formula	space group	system	method	bulk modulus [GPa]
IrTl4S4	C2/m, monoclinic	-	DFT-PBEsol	51
Al7P2As3Bi2	R3m	-	PET-OMat-S (machine-learned potential)	58
Zn4AuAgNi6	I4/mmm, tetragonal	-	DFT-PBEsol	176
InLi2Gd2	P4/mbm, tetragonal	-	DFT-PBEsol	37
CrMo2HfN4	P3m1, trigonal	-	MACE-MPA-0 (machine-learned potential)	303
PbNiBr6	R-3, rhombohedral	-	DFT-PBEsol	30
YPd	Pnma	-	PET-OMat-S (machine-learned potential)	82
ordered In0.5Al0.5Cl3	C2, monoclinic	-	HSE06+D3	16
Pb4MgS3Se2	I4/mmm, tetragonal	-	DFT-PBEsol	52
Fe6GaSi	P-6m2	-	SevenNet-l3i5 (machine-learned potential)	130
HfCrAl6	P4/mmm	-	MACE-MPA-0 (machine-learned potential)	120
FeRh4Zn2Sn	P4/mmm	-	MACE-MPA-0 (machine-learned potential)	179
SnAuSr2	Amm2, orthorhombic	using the Sr2AuAl cell parameters	DFT-HSE06	39
Cu2Ni8Mn	C2/m, monoclinic	-	PET-OMat-S (machine-learned potential)	170
CuSc6TeSe	P-62m, hexagonal	-	PET-OMat-S (machine-learned potential)	73
Mo3Ta2C2N3	P3m1, trigonal	-	MACE-MPA-0 (machine-learned potential)	345
Ba2SiO2S2	P21/m	-	MACE-MPA-0 (machine-learned potential)	36
ordered In0.5Al0.5BSb2	I-42m, tetragonal	-	DFT-r2SCAN	67
La6C2BiSb	Fm-3m, cubic	-	HSE03	66
WLiAgO4	I-4, tetragonal	using the NaLiWO4 cell parameters	PET-OMat-S (machine-learned potential)	32
BeMg4Te5	I-4	-	DFT-r2SCAN	42
AuPd3	Cmmm, orthorhombic	-	EAM (force field)	182
FeNiSb2O8	Cmmm, orthorhombic	-	SevenNet-0 (machine-learned potential)	131
Ni2Co6Fe	Immm, orthorhombic	-	MACE-MPA-0 (machine-learned potential)	191